DFT results

1. Ta₅Ge₃ (tantalum germanide) in I4/mcm: r2SCAN energy of formation -0.40 eV/atom
2. Mg₃BeB₁₆ (magnesium beryllium boride) in Pm: r2SCAN+rVV10 energy of formation -0.08 eV/atom
3. Bi₁₆YGdAs₆Te₁₈ in P1: r2SCAN+rVV10 energy of formation -0.28 eV/atom
4. TaNiB (tantalum nickel boride) in Cmcm: PBEsol energy of formation -0.66 eV/atom
5. chalcopyrite AgGaSe2 in I-42d: r2SCAN energy of formation -0.54 eV/atom; vs expt.: formation enthalpy = -239.4 kJ/mol (298 K, EMF)
6. intermetallic MgHf₂ in P3̄m1: r2SCAN energy of formation 0.03 eV/atom
7. HfSiTe in P4/nmm: r2SCAN energy of formation -0.79 eV/atom
8. PbMg₂ZrO₆ (lead magnesium zirconium oxide) in R3: r2SCAN energy of formation -2.55 eV/atom